First-principles data

Within r2SCAN meta-GGA, cleavage through a sheet of Ti on Mo sites in the (100) plane of Mo (Im-3m) (2.52 Ti per nm² or 1 per 4 primitive cells of the plane, neutral cell, cut between atomic planes 1.58 Å apart) (remark: not checked against measurements; r2SCAN probably overstates the clean faces' magnetism) is found to have a change in the rigid work of separation per Ti atom (from the pure crystal's) of -0.42 eV, a peak traction (in rigid separation) of 42.9 GPa and a relative change in the peak traction (from the pure crystal's) of 0.1 %.